Calculated properties

Cd2SSe (I212121, no. 24), biaxially strained by +2% in the (001) plane / r²SCAN / longest S–neighbour distance in the first coordination sphere: 2.570 Å / strain perpendicular to the (001) plane: -3.046 %
ZrTi3Si2Ge2 (Pm, no. 6) / r²SCAN / calculated electronic band gap: 0.00 eV
Hf2Zr3Ti2N7 (C2/m), -3% uniaxial strain along [001] / PBEsol / lattice parameter along the a axis: 10.54 Å / b-axis length: 3.169 Å / lattice constant c: 9.153 Å / density: 9.007 g cm⁻³ / mean nearest-neighbour (NN) spacing: 2.144 Å / minimum first-shell coordination distance d_min of Zr: 2.209 Å
calcium digermanide (Cmmm, no. 65) / PBE / heat of formation: -0.38 eV atom⁻¹
boron antimonide (F-43m, no. 216) / MACE-MPA-0 (machine-learned potential) / arithmetic mean of the Voigt and Reuss shear moduli: 60.40 GPa / VRH Young's modulus: 158.3 GPa / second-order elastic constant C11: 198.6 GPa / second-order elastic constant C12: 109.7 GPa / second-order elastic constant C44: 74.18 GPa / VRH Poisson's ratio: 0.311
Cd5Se2Te3 (I-4m2, no. 119), under 3 GPa pressure / PBE / electron band mass: 0.06 m_0
2H-lead iodide, -3.6% biaxial strain parallel to (0001), zero out-of-plane strain / PBE+D3(BJ) / electron band mass: 0.29 m_0
SrSe2 (I4/mcm, no. 140), cell parameters taken from SrS2 / HSE06@PBE / calculated direct band gap: 2.204 eV
PtCu (P4/mmm, no. 123), under 3 GPa pressure / PBE / frequency of the lowest Γ-point optical mode (negative values denote imaginary frequencies): 147.0 cm⁻¹
YSc (P-6m2, no. 187), biaxially strained by +1.2% in the (0001) plane / PBE / frequency of the lowest Γ-point optical mode (negative values denote imaginary frequencies): 113.9 cm⁻¹
In2GaAl2P5 (Cm), -2% biaxial strain in the (001) plane / GFN1-xTB (tight binding) / energy relative to the unstrained structure: 6.646 meV/atom / mean biaxial stress (tension positive): -2.335 GPa
MoWO4 (P-6m2) / revTPSS / direction-averaged hole mass m_h (harmonic mean): 0.496 m_0
Zn6GaAl3O12 (Cm), +2% biaxial strain in the (001) plane, other dimensions held / r²SCAN / direction-averaged hole mass m_h (harmonic mean): 1.302 m_0 / energy relative to the unstrained structure: 10.06 meV/atom / mean biaxial stress (tension positive): 7.502 GPa
Sn3Pb2Si (P3m1, no. 156) / PBEsol / heat of formation: 0.22 eV atom⁻¹
monoclinic indium monoselenide, biaxially strained by +2.4% in the (001) plane / PBE+D3(BJ) / atomic volume: 25.9 Å³ per atom
GaAlN2 (P3m1, no. 156) / HSE06@PBE / calculated direct band gap: 4.071 eV
VCuCl2F (C2/m) / optB88-vdW+U / maximum site-projected spin moment: 2.668 μ_B
In2GaSeS3 (P3m1, no. 156), under 1.5 GPa pressure / PBE+D3(BJ) / atomic volume: 23.7 Å³ per atom
HfSnSSe3, two-dimensional structure, +3% equibiaxial in-plane strain / PBE / energy relative to the unstrained structure: 7.744 meV/atom / average in-plane stress σ_2D (+ tensile, − compressive): 1.169 N/m
alpha-cristobalite SiO2 (P41212) / PBEsol / calculated electronic band gap: 5.55 eV [lab value: SiO2 (phase not stated): band gap 9.0 eV (indirect)]
AgGaSSe (P1), P1 order with 67% unlike pairs / PET-OMAD-S (machine-learned potential) / configurational energy (I212121 ordering taken as zero): -1.405 meV/atom
BiSe2 (C2/m) / PBE+D3(BJ) / heat of formation: -0.31 eV atom⁻¹
NaMoO3 (R-3c, no. 167), biaxially strained by +1% in the (0001) plane / LDA / atomic volume: 11.3 Å³ per atom
CdHgSSe (P3m1, no. 156) / MACE-MPA-0 (machine-learned potential) / frequency of the lowest Γ-point optical mode (negative values denote imaginary frequencies): 28.69 cm⁻¹
InSn2NbO6 (P4/mmm, no. 123), cell parameters taken from InPb2NbO6 / PBE / direction-averaged hole mass m_h (harmonic mean): 0.702 m_0
Pb5Ge3O8 (Cm, no. 8), biaxially strained by -3% in the (010) plane / HSE06@PBE / calculated direct band gap: 1.683 eV
AgCuAu2Sn2 (Cmcm) / PET-OMat-S (machine-learned potential) / arithmetic mean of the Voigt and Reuss shear moduli: 19.88 GPa / VRH Young's modulus: 55.35 GPa / VRH Poisson's ratio: 0.392 / polycrystalline longitudinal sound velocity: 3.167 km/s / polycrystalline transverse sound velocity: 1.334 km/s / Debye temperature from elastic wave velocities: 165.8 K
PbSi4Ge5 (R3m) / LDA / atomic volume: 23.0 Å³ per atom
nickel monoaluminide (P-6m2, no. 187) / PBE / density of electronic states g(E) within roughly 0.2 eV on either side of the Fermi level: 0.395 states/eV per atom / average v_F: 6.132 10⁵ m/s / direction-averaged Drude plasma frequency: 6.081 eV / in-plane Drude plasma frequency: 4.787 eV / ħω_p,c: 8.069 eV / direction-averaged ρλ: 10.21 10⁻¹⁶ Ω m²
Cd2Cl3Br (P3m1) / PET-MAD-S 1.6+D3(BJ) (machine-learned potential) / frequency of the lowest Γ-point optical mode (negative values denote imaginary frequencies): 23.48 cm⁻¹
RuCoPtNi (Pmmm, no. 47) / PBE (remark: without LO-TO splitting) / maximum zone-center phonon frequency (no LO-TO splitting): 237 cm⁻¹
TiPt3Si4 (Pm, no. 6), biaxially strained by +3% in the (001) plane / PBE / lattice parameter along the a axis: 5.754 Å / b-axis length: 3.681 Å / lattice constant c: 6.032 Å / density: 9.689 g cm⁻³ / mean nearest-neighbour (NN) spacing: 2.472 Å / minimum first-shell coordination distance d_min of Pt: 2.429 Å